AlGa2As3 (space group I-4m2, #119) ((001) in-plane biaxial strain of -1%) was studied in DFT-r2SCAN, where its perpendicular strain ε⊥ along the (001) normal equals 0.898 %.
B3PAsSb (space group Cm) (-0.8% uniaxial strain along [100]) was studied in DFT-r2SCAN, where its lowest optical phonon frequency at Γ (imaginary shown as negative) equals 155.0 1/cm, its κl,avg (300 K) equals 158.8 W/m-K and its lattice thermal conductivity (κxx + κyy + κzz)/3 at 300 K with one isotope per element equals 183.2 W/m-K.
Mg2Si2P3Bi (space group C2, #5) was studied in HLE16, where its computed energy band gap equals 1.7 eV.
GaAlInAs2P (space group Cm, #8) was studied in DFT (LDA) (remark: doubtful: it includes the strain energy of another functional's geometry), where its mixing enthalpy with respect to P3m1 InAl2As2P and P3m1 InGa2As2P equals 1.865 meV/atom.
Sn2ZrCaO7 (space group C2, #5) (constrained to the CaZrTi2O7 lattice) was studied in DFT-PBEsol (remark: without LO-TO splitting), where its highest Γ-point phonon frequency equals 865 1/cm.
Within DFT-HSE06, CuPdCa2P2 (space group P-6m2, #187) is found to have a computed energy band gap of 0.0 eV.
Within MACE-MPA-0 (machine-learned potential), AgCuGeS2Te (space group P1, #1) is found to have a volume per atom of 24 A^3/atom.
Within PBEsol+DMFT, Pd2CaSiAs (space group I4mm, #107) is found to have a largest persistent d-electron local moment in the paramagnet of 0.010 μB, a maximum instantaneous local moment of a d shell of 0.698 μB and a ratio of the quasiparticle effective mass to the band mass of 1.015.
Zn4SeS2Te (space group Cm) was studied in PET-OMat-S (machine-learned potential), where its volume per atom equals 23 A^3/atom.
Ta4Ti3 (space group P6/mmm) was studied in DFT (LDA) (remark: doubtful: it relaxed to a cell whose proportions differ from the given one's by over 8%), where its computed energy band gap equals 0.0 eV.
Within DFT-PBEsol, RbAgCaH4 (space group I4mm) is found to have a direction-averaged hole mass mh (harmonic mean) of 0.760 m0.
In2AlMg (space group F222, #22) was studied in DFT-r2SCAN, where its volume per atom equals 22 A^3/atom.
Zn3CdSeTe3 (space group Amm2, #38) was studied in DFT-PBEsol, where its lowest optical phonon frequency at Γ (imaginary shown as negative) equals 37.62 1/cm.
Within DFT (LDA), InPbCsCl6 (space group P312, #149) is found to have an E_form of -1.5 eV atom⁻¹.
Within LAK, Nb2TiCN2 (space group I4/mmm, #139) is found to have a DOS near EF (about ±0.2 eV) of 0.329 states/eV per atom.
Within PET-MAD-S 1.6 (machine-learned potential), ordered Cd0.875Zn0.125Te (space group P3m1, #156) is found to have a bulk modulus K of 38 GPa.